Computed values

Within r²SCAN+rVV10, NpEr2K2Se6 [#12] is found to have a net moment without 4f moments of 0.00 μB per formula unit.
Within r2SCAN, GaCu2ErSr2O7 [#46] is found to have a net moment without 4f moments of 0.00 μB per formula unit.
Within r2SCAN, MnPrSi [#129] is found to have a net moment without 4f moments of 0.66 μB per formula unit, a magnetisation without 4f moments of 0.12 T and a spin polarisation at Fermi level percent without 4f moments of -13.
Within r2SCAN, Rh3Nd2Ge5 [#72] is found to have a net moment without 4f moments of 0.00 μB per formula unit.